Si0.5Ge0.5(100)-(2×1), with one Cl on each dimer atom, after replacing 0.8 Cl per nm² by F, reaction Cl(surface) + 1/2 F2(g) → F(surface) + 1/2 Cl2(g), 1.23 nm² cell by RPBE//r2SCAN+rVV10 (remark: r2SCAN+rVV10 missed its lab check on metals; one random arrangement of the alloy) → mean reaction energy (from zero up to this coverage) -2.05 eV
ruthenium aluminide (Pm-3m, #221) by PBEsol on rescaled r2SCAN geometries (remark: not checked against measurements) → bulk ballistic conductance per area at 300 K (along [10-1]) 1.37 ×10¹⁵ S/m²
non-crystalline In–Ga–Zn oxide with [In]:[Ga]:[Zn] = 2:3:1, In atom (bonded to 6 O at 2.08 to 2.40 Å), undefected host, quenched structure no. 1 by r2SCAN (remark: such values missed their lab check, which had only other elements; a learned potential made the glass) → quadrupole coupling C_Q of ¹¹⁵In 330 MHz, field-gradient asymmetry η 0.53
NiSi (Pnma), Ag migration by the vacancy mechanism, on Ni's site, paired with a vacancy of Ni, axes b < a < c by r2SCAN (remark: this method missed its lab check; an upper bound) → activation energy of diffusion at a fixed vacancy concentration 2.41 eV
α-cristobalite SiO2(101) surface with 4.9 single silanol groups per nm², Y atom (bonded to 15 C, and to O of the surface) of intact adsorbed YCp3, adsorbed at a surface density of 0.61 × 10¹⁴ per cm² by HSE06 ΔSCF on r2SCAN+rVV10 geometries (remark: its lab check passed, but had no case like this; its calibration, in a metal, may not carry over; less sure for a transition metal in a compound) → core-level Y 3d5/2 binding energy (from the vacuum level of the adsorbate-free surface, calibrated to one measured line) 162.16 eV
aluminum-doped 3C-SiC (F-43m) with [Al_C] = 7.6×10²⁰ cm⁻³ (1.56% of that sublattice), periodic dopants in the neutral charge state, lattice vectors of the r2SCAN-relaxed undoped host, spin-orbit effects omitted by TASK on r2SCAN geometries (remark: not checked against measurements) → shift on doping of the lowest level into which the conduction band edge splits (minority spin) -0.056 eV, spectral weight of the lowest level into which the conduction band edge splits (minority spin) 31 %, shift on doping of the second-lowest level into which the conduction band edge splits (minority spin) 0.047 eV, spectral weight of the second-lowest level into which the conduction band edge splits (minority spin) 66 %
aqueous [Ga(C6H5O3)(H2O)4]²⁺ ion, octahedral, singlet, ligand bound by 1 carbonyl O and 1 phenolic O; ligand, in any protonation state: maltolate by B3LYP-D4/C-PCM with 12 explicit outer waters → mean bond length from Ga to the ligand's phenolic O 1.971 Å, mean bond length from Ga to the ligand's carbonyl O 2.007 Å, mean bond length from Ga to water 2.005 Å, number of hydrogen bonds donated to the outer waters 8, number of hydrogen bonds accepted from the outer waters 3
B2 nickel monoaluminide (Pm-3m, #221), Si-on-Al substitution (SiAl) by RPBE (remark: not checked against measurements) → relaxation volume -2.2 Å³, slope of the formation energy with tensile biaxial strain in the (001) plane 14 meV/%, slope of the formation energy with tensile strain under uniaxial stress along [100] 4 meV/%